First-principles data

amorphous As29Ge21Se50 / r²SCAN with HSE06's shift (remark: a learned potential made the glass; this method failed a lab check: Tauc gap, between like materials) / theoretical Tauc band gap: 1.454 eV